Calculations on Ca4Bi4O8I3Br (space group Cm) with DFT (r2SCAN) (remark: doubtful: it includes the strain energy of another functional's geometry) yield a ΔH$_{mix}$ relative to CaBiO$_2$I (Cmcm) and CaBiO$_2$Br (Cmcm) of 2.694 meV per atom.